1. gas-phase dissociative ionization e⁻ + AlH2Ph → AlH2 + Ph⁺ + 2 e⁻: ωB97M-V//ωB97X-D3(BJ) (remark: not checked against measurements) thermochemical threshold energy at 0 K 12.14 eV
2. F-atom loss on electron ionization of gaseous CH2FCF3 (products: CH2FCF2⁺ + F + 2 e⁻), parent molecule: 1,1,1,2-tetrafluoroethane: B2GP-PLYP-D3(BJ)//ωB97X-D3(BJ) (remark: this method's mean absolute error is over its lab check's limit) thermochemical threshold energy at 0 K 13.59 eV
3. gas-phase dissociative ionization e⁻ + nPrCOOH → CH3CH2CH2CO + OH⁺ + 2 e⁻, parent molecule: butyric acid: CCSD(T)//ωB97X-D3(BJ) thermochemical threshold energy at 0 K 17.55 eV
4. gas-phase dissociative ionization e⁻ + BHMeCl → BHCl⁺ + CH3 + 2 e⁻: PBE0-D3(BJ)//ωB97X-D3(BJ) (remark: not checked against measurements) thermochemical threshold energy at 0 K 12.12 eV